Computed values

Q: What does HSE06 give for In2B2PSb3 [No. 115] (remark: doubtful: it includes the strain energy of another functional's geometry)?
A: The formation energy is 0.21 eV per atom.

Task: estimate the SOGGA result for Mn2FeCoC4 [No. 82].
Answer: theoretical band gap 0.00 eV

Task: estimate the PET-OMat-S (machine-learned potential) result for Ni2CuIn2 [No. 156].
Answer: lowest optical phonon at the zone centre (negative if imaginary) 75.71 cm⁻¹

Q: What does r²SCAN give for CsUCuSe3 [No. 63]?
A: The net magnetic moment is 0.33 μB per atom.

Task: estimate the HSE06 result for Sn6Pb5Si5 [No. 156] (on the lattice of Sn6Ge5Si5).
Answer: density of states within about 0.4 eV of the Fermi level 0.147 states/eV per atom

Q: What does WC give for Ta2NbSbO10 [No. 8] (remark: doubtful: it includes the strain energy of another functional's geometry)?
A: The formation energy is -2.44 eV per atom.

Q: What does HSE06 give for TlMgSbBr6 [No. 149]?
A: The lattice constant a is 7.101 Å, the lattice constant c is 7.429 Å, the density is 4.248 g/cm³ and the mean distance to the nearest neighbour is 2.778 Å.

Q: What does r²SCAN give for BaHgIn [C2/m]?
A: The density is 7.806 g/cm³, the mean distance to the nearest neighbour is 3.148 Å, the lattice constant a is 11.94 Å, the lattice constant b is 5.162 Å, the lattice constant c is 8.450 Å and the β of the conventional cell is 132.3 °.

Q: What does PBEsol give for K5AuAs2 [No. 166]?
A: The lattice constant a is 5.666 Å, the lattice constant c is 27.01 Å, the density is 3.597 g/cm³ and the mean distance to the nearest neighbour is 3.060 Å.

Q: What does vdW-DF-cx give for TiRhAgAl [No. 119] (remark: without LO-TO splitting)?
A: The highest zone-center phonon frequency is 324 cm⁻¹.

Task: estimate the v2-sregTM result for CsCl-type TiIr (remark: doubtful).
Answer: mean Fermi velocity 2.863 10⁵ m/s

Q: What does AM05 give for Li2SOH2 [No. 1] (P1 order with 58% unlike pairs)?
A: The hole mass (harmonic mean over directions) is 1.049 m_e.